First-principles data

a free-standing (100) film of 10 cation layers cut from α-PbO2-type (Pbcn) SnO2, indexed on a 4.7 × 5.7 × 5.2 Å cell, bare | r2SCAN+rVV10 (remark: not checked against measurements) | surface energy per unit area (mean of both faces) 2.15 J/m² | excess energy over the rutile-type (P42/mnm) bulk crystal 443.0 meV per cation | E_rel of the parent bulk (ref. bulk rutile, P42/mnm) 41.3 meV per cation | size of the vacuum-level shift from one face to the other 0.00 eV